Simulation summary

formula & symmetry & system & method & remark & result \\
\hline
Na3Mn2BiO6 & C2 & +0.75% (001) biaxial strain & DFT (r2SCAN) & - & net magnetic moment μ 0.0 Bohr magnetons per atom \\
Al4Si2SeS & P1 & - & DFT-LDA & doubtful: it includes the strain energy of another functional's geometry & E_f -0.3 eV atom⁻¹ \\
H4Hg2N2BrCl & Pmm2 & -2.4% biaxial strain in the (001) plane & DFT (r2SCAN) & - & electron effective mass m* 0.51 m_e \\
Fe2Pt3Pd7 & C2/m & strained +5.4% in shear between [010] and [100] & HSE12s & - & calculated E_gap 0.0 eV \\